According to HSE06, monoclinic PbSn3O8 [Pm, monoclinic] (+1% (001) biaxial strain) has a calculated energy band gap of 1.73 eV.